- CuAu-ordered Ga0.5Al0.5N, neutral vacancy on the Ga sublattice (V_Ga), 32-atom cell, from the pure elements: PBEsol+D3 (remark: doubtful: it includes the strain energy of another functional's geometry) formation energy 7.90 eV
- delta-AuSn (#194), neutral vacancy on the Sn sublattice (V_Sn), 32-atom cell, Au-rich: DFT (PBEsol) formation energy 1.18 eV
- tetragonal ordered AlAs0.25Sb0.75 (#121), neutral vacancy on the Sb sublattice (V_Sb) (site 2 of 2), 32-atom cell, from the pure elements: PET-OMat-S (machine-learned potential) (remark: doubtful) formation energy 3.29 eV
- trigonal ordered Ga0.5Al0.5As0.5Sb0.5 (#156), neutral antisite As on the Sb sublattice (As_Sb), under -2% of biaxial strain in the (0001) plane (on the ordered crystal's own axes), 36-atom cell, from the pure elements: DFT (PBEsol) (remark: doubtful: it includes the strain energy of another functional's geometry) formation energy -0.88 eV
- WN (P63mc), neutral W vacancy, 36-atom cell, W-rich: r2SCAN meta-GGA (remark: doubtful: it includes the strain energy of another functional's geometry) formation energy 1.80 eV
- Ga2Te5 (I4/m), neutral H interstitial, 28-atom cell, Te-rich: PBEsol+D3 (remark: doubtful: it includes the strain energy of another functional's geometry) formation energy 0.90 eV
- ScSb3Se2Te4, neutral antisite Te on the Se sublattice (Te_Se) (3-fold site) in a sheet, 20-atom cell, from the pure elements: DFT (PBEsol) (remark: doubtful: it includes the strain energy of another functional's geometry) formation energy 0.52 eV
- Ru2WN3 (P3m1), neutral Ru vacancy (site 1 of 4), 48-atom cell, from the pure elements: DFT (PBEsol) formation energy 1.43 eV
- rhombohedral LaOF (R-3m), neutral Cu interstitial, 24-atom cell, from the pure elements: r2SCAN+rVV10 formation energy 4.39 eV
- rhombohedral Hf8C5 (#166), neutral interstitial H atom (H_i), 26-atom cell, C-rich: r2SCAN meta-GGA formation energy -0.77 eV
- Si2CGe (R3m), neutral C-on-Si antisite (3-fold site), 28-atom cell, from the pure elements: PET-OMAD-S (machine-learned potential) formation energy 4.80 eV
- orthorhombic VTa2NbC4 (#25), neutral antisite Nb on the C sublattice (Nb_C) (site 4 of 4), 32-atom cell, from the pure elements: DFT-LDA (remark: doubtful: it includes the strain energy of another functional's geometry) formation energy 3.56 eV
- rhombohedral LuIn2GaO6 (#146), neutral vacancy on the Ga sublattice (V_Ga), 40-atom cell, from the pure elements: PBE+D4 (remark: doubtful: it includes the strain energy of another functional's geometry) formation energy 9.64 eV
- cubic Ba2LiOsO6 (#225), neutral vacancy on the O sublattice (V_O), 30-atom cell, from the pure elements: SevenNet-l3i5 (machine-learned potential) formation energy 2.44 eV
- AlGa3AsP3 (R3m), neutral Ga-on-P antisite, 32-atom cell, from the pure elements: DFT (PBE) (remark: doubtful: it includes the strain energy of another functional's geometry) formation energy 2.91 eV
- marcasite-type RuSb2 (Pnnm), neutral Sb vacancy, under -2.4% of biaxial strain in the (001) plane, 24-atom cell, Sb-rich: DFT (PBEsol) (remark: doubtful: it includes the strain energy of another functional's geometry) formation energy 3.39 eV
- Zr3TiO8 (I-42m), neutral Ti-on-Zr antisite (4-fold site), 24-atom cell, from the pure elements: DFT (PBEsol) formation energy 1.40 eV
- fcc gold, neutral interstitial C atom (C_i), 27-atom cell, from the pure elements: DFT (PBE) (remark: doubtful: it includes the strain energy of another functional's geometry) formation energy 5.02 eV
- trigonal In3P2As (#156), neutral antisite As on the In sublattice (As_In) (next to 3 As and 1 P), 24-atom cell, from the pure elements: PET-OMat-S (machine-learned potential) formation energy 1.38 eV
- NbWTe4 (P-6m2), neutral Nb vacancy, 24-atom cell, from the pure elements: PET-OMat-S (machine-learned potential) (remark: doubtful: it includes the strain energy of another functional's geometry) formation energy 2.31 eV
- Ga2NAs (P3m1), neutral Ga vacancy (4-fold site), 36-atom cell, from the pure elements: DFT (PBEsol) formation energy 0.57 eV
- rhombohedral Ga5AlAs6 (#146), neutral antisite Al on the As sublattice (Al_As) (site 3 of 4), 48-atom cell, from the pure elements: r2SCAN meta-GGA (remark: doubtful: it includes the strain energy of another functional's geometry) formation energy 3.17 eV
- TiGeO4 (P-421m), neutral O vacancy (next to 2 Ge and 1 Ti), 24-atom cell, from the pure elements: r2SCAN meta-GGA formation energy 4.82 eV
- rhombohedral LiInTi2O6 (#146), neutral vacancy on the In sublattice (V_In), 40-atom cell, from the pure elements: BLYP (remark: doubtful: it includes the strain energy of another functional's geometry) formation energy 7.42 eV